Computed values

[RPBE] Pd2CdIn2 in P-3m1, (01-11) surface (remark: on (01−11), S next to In and Pd, H to Pd): E_ads(dissociated H2S, adjacent fragments, RPBE) = -0.37 eV